DFT results

HSE06 on r2SCAN geometries run on non-crystalline In–Ga–Zn oxide with [In]:[Ga]:[Zn] = 1:3:6, Zn atom (neighbours O at 1.90, 1.94, 2.02 and 2.04 Å; nearest metal Ga at 2.88 Å; 4.12 Å from the defect) at interstitial H (charge 0; as H on metal; nearest metals Zn at 1.7 Å, In at 2.3 Å, Zn at 2.5 Å, Ga at 2.6 Å and Ga at 3.2 Å) (remark: a learned potential made the glass; the structure isn't a minimum in HSE06; the isotropic part lacks core polarization; this form is never the stable one in HSE06) finished: A_iso(⁶⁷Zn) = 3.5 MHz, ⁶⁷Zn hyperfine tensor eigenvalue closest to zero = 0.1 MHz, intermediate-magnitude principal value of the ⁶⁷Zn hyperfine tensor = 2.1 MHz, largest-magnitude principal value of the ⁶⁷Zn hyperfine tensor = 8.3 MHz
r2SCAN with semicore states run on non-crystalline In–Ga–Zn oxide with [In]:[Ga]:[Zn] = 2:1:1, O atom (bonded to 3 In and 1 Ga at 1.87 to 2.34 Å), pristine, quenched model 6 (remark: such values missed their lab check; a learned potential made the glass) finished: nuclear quadrupole coupling constant C_Q of ¹⁷O = -3.58 MHz
PBEsol on r2SCAN+rVV10 geometries run on a free-standing (001) film of 6 cation layers cut from brookite (Pbca) TiO2, indexed on a 9.2 × 5.4 × 5.1 Å cell, with 1 NH3 taken up on each face per 50 Å² cell (remark: not checked against measurements; sensitive to the arrangement of H) finished: absolute vacuum-level difference between the two surfaces = 0.00 eV
HSE06 on r2SCAN+rVV10 geometries run on α-In2Se3-like monolayer Ga2S3, at +2% biaxial strain, in a form with sixfold metals and the middle anion centred (AbCaB), on the polar form's lattice (remark: not checked against measurements) finished: energy relative to the polar phase = 589.27 meV per 5-atom cell
r2SCAN run on extra Bi atom in organosilicate glass (SiCOH) with one methyl group to each Si, charge state q = +2, lowest-energy site per supercell, averaged over supercells (remark: this method missed its lab check; the glass is a bond-switching model) finished: minimum interatomic distance to Bi = 2.39 Å
r2SCAN run on bixbyite In2O3 in #206, O self-interstitial, charge state +2 finished: Bader charge of one O atom 3.4 Å from the defect center = -1.28 e, Bader charge of one O atom 3.5 Å from the defect center = -1.28 e, Bader charge of one O atom 3.6 Å from the defect center = -1.27 e, Bader charge of one In atom 3.7 Å from the defect center = 1.92 e, Bader charge of one O atom 4.1 Å from the defect center = -1.27 e, Bader charge of one In atom 4.3 Å from the defect center = 1.89 e
HSE06 run on beta-Si3N4, Zn substituting for Si, lowest formation energy configuration for each q (remark: the supercell may bias an open shell's anisotropy; not checked against measurements) finished: CTL (-1/-2) referenced to the valence band edge, cell volume changed hydrostatically by -1.5% = 1.495 eV, CTL (-1/-2) referenced to the valence band edge, cell volume changed hydrostatically by +1.5% = 1.477 eV, thermodynamic transition level ε(-1/-2) relative to the valence band maximum under -2% biaxial strain in the (001) plane = 1.420 eV, thermodynamic transition level ε(-1/-2) relative to the valence band maximum under +2% biaxial strain in the (001) plane = 1.570 eV, thermodynamic transition level (-1/-2) relative to the valence band maximum, uniaxial stress along [100] giving -1% strain, energetically preferred orientation = 1.488 eV, thermodynamic transition level (-1/-2) relative to the valence band maximum, uniaxial stress along [100] giving +1% strain, energetically preferred orientation = 1.501 eV
ωB97M-V//r2SCAN+rVV10 run on α-cristobalite SiO2(101) slab with a surface concentration of 4.9 F atoms per nm², ligand transfer F* + AlCl(CH3)2 → CH3* + AlFCl(CH3), which hands CH3 to a top Si atom (originally bonded to 3 O and 1 F), surface unit cell of 1.63 nm² (remark: not checked against measurements) finished: initial-state adsorption energy E_ads (negative values indicate binding) = -0.60 eV, ΔE_r from isolated reactants to desorbed products = -0.61 eV, reaction energy with products still adsorbed, relative to the separated reactants = -1.24 eV, reaction energy of the product desorption step = 0.63 eV
r2SCAN run on InGaZnO4 (amorphous), O atom (bonded to 1 In and 2 Ga; 2.32 Å from the defect) at interstitial H (charge +1; as a hydroxyl; nearest metals Zn at 2.5 Å, Ga at 2.5 Å, In at 2.6 Å, In at 3.4 Å and In at 3.4 Å) (remark: such values missed their lab check; a learned potential made the glass) finished: nuclear quadrupole coupling constant C_Q of ¹⁷O = 6.53 MHz, EFG tensor asymmetry = 0.14
r2SCAN run on cubic Ir in #225, freestanding 1.09 nm thick membrane with (110) surface orientation, made, thickness: 8 atomic layers, adsorbate: F (ordered, top side only), coverage: 9.5 atoms/nm² (remark: not checked against measurements; magnetic here, unlike the bulk, perhaps spuriously) finished: energy of adsorption per fluorine atom from 1/2 F2, negative when bound, neglecting zero-point vibrations = -2.95 eV
rev-vdW-DF2//r2SCAN+rVV10 run on Si(110), with one H on each top Si atom, after replacing 0.8 H per nm² by Cl, 1.25 nm² cell (remark: r2SCAN+rVV10 missed its lab check on level shifts) finished: shift of the vacuum level from the unmodified surface, relative to the potential deep in the slab = 0.17 eV
r2SCAN + Boltzmann transport with electron-phonon scattering run on MoSi2-type Zr2Pd in #139 (remark: this method missed its lab check on Hall coefficients for a constant mean free path) finished: weak-field ordinary Hall coefficient at 295 K with the magnetic field along the a axis = 2.94 ×10⁻¹⁰ m³/C, ordinary part of the weak-field Hall coefficient at 295 K for H//c (R_H < 0 if electron-like) = -3.52 ×10⁻¹⁰ m³/C, ordinary Hall effect (OHE) coefficient averaged over orientations at 295 K (weak field, negative for electrons) = 0.790 ×10⁻¹⁰ m³/C, lattice-scattering-limited Hall mobility at 295 K based on averages over directions = 3.9 cm²/(V s)
r2SCAN+rVV10//rev-vdW-DF2 run on reaction Ru(PhEt)(chd)* + O* → Ru(cyclo[CH2CHCHCHCHCH])(PhEt)* + OH* on Ru(0001) precovered with 7.5 O per nm², 1.59 nm² cell, PhEt: ethylbenzene, chd: 1,3-cyclohexadiene (remark: the same calculation in rev-vdW-DF2 missed its lab check on clean surfaces' barriers; the clean surface's cell may differ in width) finished: ΔE_a,app (covered − clean), with gas-phase reference states = 0.27 eV
r2SCAN run on amorphous indium-zinc oxide (1:3 In:Zn), O atom (bonded to 2 In and 2 Zn; to 3 In and 2 Zn without the defect; 3.57 Å from the defect) at interstitial H (charge -1; as a hydroxyl; nearest metals Zn at 2.4 Å, Zn at 2.4 Å, In at 2.5 Å, In at 2.6 Å and Zn at 3.4 Å) (remark: such values missed their lab check; a learned potential made the glass; it may ionize in a larger cell; metals trap two of the electrons, and in HSE06 such forms are almost never as stable as charge +1) finished: nuclear quadrupole coupling constant C_Q of ¹⁷O = 1.30 MHz, EFG tensor asymmetry = 0.45
r2SCAN+rVV10 run on adsorbed manganese cluster of 4 atoms on the clean Ti-terminated TiN(111) surface, adsorbed without reacting with the surface (remark: this method missed its lab check; the slab's magnetism may be an artefact) finished: energy of the heaped or upright form less the flat-lying form = 1.46 eV
r2SCAN+rVV10 run on tetragonal P42/nmc ZrO2 with Ba substituting 3.12% of the cation sites and charge-compensating vacancies on 1.56% of the O sites, coherent with the (111) plane of the polar phase at 0% biaxial strain, in its own most stable orientation, one SQS supercell (Zr31BaO63) (remark: not checked against measurements) finished: calculated band gap (counting any defect levels) = 4.40 eV
r2SCAN+rVV10 run on freestanding polar orthorhombic (Pmn2_1) HfO2 (110) slab with 3 cation layers, Miller indices referred to a 3.4 × 5.1 × 3.8 Å cell, clean surface (remark: not checked against measurements) finished: ⟨d_M–O⟩ for surface μ_2-O = 2.03 Å, average net atomic charge (Bader) of surface oxygen with 2 cation neighbors = -1.29 e, ⟨d_M–O⟩ for surface μ_3-O = 2.14 Å, average net atomic charge (Bader) of surface oxygen with 3 cation neighbors = -1.34 e, ⟨d_M–O⟩ for surface μ_4-O = 2.19 Å, average net atomic charge (Bader) of surface oxygen with 4 cation neighbors = -1.34 e
r2SCAN+rVV10 run on adsorbed nickel cluster of 4 atoms on clean NiAl(110), most favorable stacked or standing-up configuration finished: smallest Ni-Ni separation within the cluster = 2.26 Å, d_min to surface Ni = 2.37 Å, Bader net charge on the supported cluster (positive = electron-deficient) = -0.99 e, sum of the Hirshfeld spin moments of the cluster atoms = 3.3 μB, E_adh, frozen free-cluster reference (positive = bound) = 7.90 eV
r2SCAN+rVV10 run on free-standing h-BN monolayer with one hexagonal ring removed and its 6 rim atoms each terminated with one H, plus one Cu adatom (remark: this method missed its lab check) finished: adsorption energy at the most stable site, relative to the isolated atom (positive = bound) = 0.65 eV, energy at the penetration transition state, referenced to the free atom = -0.05 eV, ΔE at the most stable site vs. bulk Cu = 3.48 eV, relative energy of the pass-through transition state (zero: Cu atom in its bulk) = 4.09 eV, energy relative to an adatom on the pristine sheet at its deepest site = -0.07 eV, energy change from an adatom on the pristine sheet to the transition state for crossing the sheet = 0.53 eV
HISS + transition-state theory with a kT/h prefactor run on regular O atom near the interface of amorphous Al2O3 on β-Ga2O3(-201), 2.6 Å into the amorphous Al2O3 from interface 2, total charge +1, reaction: O-H → H on another O, sought towards the channel's middle (remark: one path at one site in one model; the products have a lower arrangement; not checked against measurements) finished: log10 k_r (s⁻¹, ZPE-corrected, T = 125 °C) = 4.0, log10 k_r (s⁻¹, ZPE-corrected, T = 400 °C) = 7.9
rev-vdW-DF2 run on CH2NH* → CHNH* + H* on Si-terminated HfSi(210) (b < c < a) (remark: not checked against measurements) finished: Δ_rE for separately adsorbed species = 0.20 eV
PBEsol (partly with r2SCAN force constants) + T-matrix and Boltzmann transport run on β-Ga2O3 in C2/m, vacancy on O's site, fourfold O site, neutral, 1e20 defects/cm³, averaged over directions (remark: the same calculation in r2SCAN missed its lab check; probably a little high, from the phonon mesh; a lower structure may have been missed; this charge state may not be the stable one) finished: suppression of the phonon thermal conductivity at 300 K = 18 %, defect-induced thermal resistivity at 300 K = 13 m K/kW
r2SCAN on r2SCAN+rVV10 geometries run on 4H-SiC(0001), with one H on each top Si atom, surface Si atom (bonded to 3 C, and to Mo of the adsorbate; level with the adsorbate-free surface's top heavy atom) beside the adsorbed product of the step Si-H* + MoO2Cl2 → Si-MoO2Cl* + HCl, coverage 1.02 per nm² (remark: the product may have lower forms) finished: Bader charge on Si in the ground state = 1.99 e, Q_Bader of Si (final state, incl. core-hole charge) = 1.02 e
rev-vdW-DF2//r2SCAN+rVV10 run on clean GaP(001)-2×4 with mixed dimers, reaction P2(g) → P2* (adsorption of a growth species), 2.36 nm² cell (remark: not checked against measurements; a bond of the slab itself opens) finished: adsorption energy (negative if bound) = -3.08 eV